DFT results

## TiGa$_{2}$ [No. 65]
r2SCAN results
average interband ε₂ between 800 and 2500 nm: 33

## Zr$_{6}$RuZn$_{5}$ [No. 65]
r2SCAN results
average interband ε₂ between 800 and 2500 nm: 41

## Zr$_{2}$Ru$_{5}$B$_{2}$Sb [No. 127]
r2SCAN results
average interband ε₂ between 800 and 2500 nm: 13

## Pd$_{6}$PtBi$_{2}$ [No. 12]
r2SCAN results
average interband ε₂ between 800 and 2500 nm: 47

## Cr3Ni [Cmmm]
r2SCAN results
average interband ε₂ between 800 and 2500 nm: 29

## FeB [No. 141]
r2SCAN results
average interband ε₂ between 800 and 2500 nm: 36

## TiNiB$_{3}$ [No. 63]
r2SCAN results
average interband ε₂ between 800 and 2500 nm: 27

## Sc$_{2}$GaAl$_{3}$ [No. 25]
r2SCAN results
average interband ε₂ between 800 and 2500 nm: 27

## Ni$_{2}$InGa [No. 123]
r2SCAN results
average interband ε₂ between 800 and 2500 nm: 6.1

## Ta$_{3}$Be$_{2}$B$_{4}$ [No. 12]
r2SCAN results
average interband ε₂ between 800 and 2500 nm: 18

## La6CoIrSn2 [C2/m]
r2SCAN results
average interband ε₂ between 800 and 2500 nm: 24

## Sc$_{3}$HfNi$_{4}$ [No. 139]
r2SCAN results
average interband ε₂ between 800 and 2500 nm: 12

## YHfGa6 [P4/mmm]
r2SCAN results
average interband ε₂ between 800 and 2500 nm: 46

## LaIrAl$_{4}$ [No. 51]
r2SCAN results
average interband ε₂ between 800 and 2500 nm: 24

## Ag$_{9}$Ga$_{2}$Sn [No. 123]
r2SCAN results
average interband ε₂ between 800 and 2500 nm: 33

## CaLaAgSi$_{3}$ [No. 69]
r2SCAN results
average interband ε₂ between 800 and 2500 nm: 17

## Mg$_{3}$PdBi [No. 11]
r2SCAN results
average interband ε₂ between 800 and 2500 nm: 23

## Ba$_{2}$Pd [No. 62]
r2SCAN results
average interband ε₂ between 800 and 2500 nm: 27

## HfZrBi [No. 107]
r2SCAN results
average interband ε₂ between 800 and 2500 nm: 26

## Y$_{2}$Sb [No. 139]
r2SCAN+rVV10 results
average interband ε₂ between 800 and 2500 nm: 19

## Pt$_{9}$In$_{2}$Sn [No. 123]
r2SCAN results
average interband ε₂ between 800 and 2500 nm: 30

## Ta$_{10}$TeSe$_{3}$ [No. 99]
r2SCAN+rVV10 results
average interband ε₂ between 800 and 2500 nm: 27

## Pd$_{6}$PtAg$_{5}$ [No. 71]
r2SCAN results
average interband ε₂ between 800 and 2500 nm: 41

## Ti$_{3}$Rh$_{4}$Zn [No. 123]
r2SCAN results
average interband ε₂ between 800 and 2500 nm: 28

## V$_{2}$MnB$_{2}$ [No. 127]
r2SCAN results
average interband ε₂ between 800 and 2500 nm: 46

## BaIr$_{2}$GaSi [No. 129]
r2SCAN results
average interband ε₂ between 800 and 2500 nm: 32

## Ir5Pd [Cmmm]
r2SCAN results
average interband ε₂ between 800 and 2500 nm: 101

## V$_{2}$Ru$_{5}$Si [No. 55]
r2SCAN results
average interband ε₂ between 800 and 2500 nm: 46

## La$_{3}$Mg$_{4}$Ge$_{4}$ [No. 71]
r2SCAN results
average interband ε₂ between 800 and 2500 nm: 20

## CrCuAl$_{2}$ [No. 123]
r2SCAN results
average interband ε₂ between 800 and 2500 nm: 30

## FeNiRh [Imm2]
r2SCAN results
average interband ε₂ between 800 and 2500 nm: 38

## Zr$_{2}$ZnAl$_{2}$ [No. 12]
r2SCAN results
average interband ε₂ between 800 and 2500 nm: 31